First-principles data

Y-Ag-In compound Y6AgIn5 (space group Cmmm, orthorhombic) by r²SCAN -> volume 26.1 Å³ per atom
SrCu2SiTe4 (space group I222) by WC -> volume 27.6 Å³ per atom
Cs2Ca2PAs (space group I-4m2, tetragonal) by HSE -> volume 36.2 Å³ per atom
ordered In0.6Al0.4P (space group C2/m, monoclinic), (001) biaxial strain, ε = -2.4% by PET-OMat-S (machine-learned potential) -> volume 18.6 Å³ per atom
Sr2ZnPBi (space group Cmc21, orthorhombic), external pressure of 2 GPa by PET-MAD-S 1.6+D3(BJ) (machine-learned potential) -> volume 27.1 Å³ per atom
ordered Si2Se2.5S0.5 (space group C2/m, monoclinic) by r²SCAN -> volume 20.6 Å³ per atom
TaSnSi4CGe5 (space group R3, rhombohedral) by GGA-PBEsol -> volume 19.0 Å³ per atom
Sr4In6O12S (space group I-43m, cubic) by SevenNet-l3i5 (machine-learned potential) -> volume 23.2 Å³ per atom